Task: estimate the PET-MAD-S 1.6 (machine-learned potential) result for a neutral germanium vacancy (V_Ge) in Ti₆Ge₂Si (P31m, #157) (54-atom cell, from the pure elements).
Answer: formation energy 3.77 eV

Q: What does SevenNet-0 (machine-learned potential) give for a neutral rhodium-on-tin antisite defect (Rh_Sn) in LuRhSn (P31m, #157) (27-atom cell, from the pure elements)?
A: The formation energy is 0.59 eV.